First-principles data

Q: What does DFT (PBEsol) give for V2TcSi (vanadium technetium silicide) (space group F-43m, #216)?
A: The total magnetic moment per atom is 0.0 μB/atom.

Task: estimate the r2SCAN+rVV10 result for Th2FeNiSb2 (thorium iron nickel antimonide) (space group I-42d, #122).
Answer: enthalpy of formation -0.6 eV/atom